Calculated properties

## YScZnIn (space group F$\bar{4}$3m), (110) face, d$_{slab}$ = 7.5 Å
HSE06 results
calculated E$_{g}$: 0.00 eV

## BaZnOS (space group Cmc21)
evGW@r2SCAN results
calculated E$_{g}$: 4.18 eV
expt.: BaZnOS (orthorhombic): band gap 3.9 eV

## PbHf$_{3}$O$_{7}$ (space group P2$_{1}$/m)
HSE06 results
calculated E$_{g}$: 4.29 eV

## Co3AuSn2 (space group P-3m1)
r2SCAN results
calculated E$_{g}$: 0.00 eV